Task: estimate the r²SCAN+rVV10 result for the (0001) CuRhBa2 surface (P6_3/mmc, no. 194).
Answer: E_surf 0.31 J/m^2